Compound  Theory  Remark  Conduction offset (film less substrate) [eV]
bismuth oxyselenide (112) (I4/mmm)/ScAl₃N₄(010) (Cm) [wurtzite (11-20)] heterointerface  r²SCAN+rVV10 with HSE06 band edges  -  -3.37
Bi₂Se₃O₁₀(110) (C2/c)/rubidium chloride (100) (Fm3̄m) heterointerface  r²SCAN+rVV10 with HSE06 band edges  this method missed its lab check  -2.20
SiGe(110) (F4̄3m)/zinc sulfide (110) (F4̄3m) heterointerface  r²SCAN+rVV10 with HSE06 band edges  not checked against measurements  -0.23
copper gallium sulfide (110) (I4̄2d)/Si₃Ge(112) (P4̄m2) [diamond structure (110)] heterointerface  r²SCAN+rVV10  not checked against measurements  0.42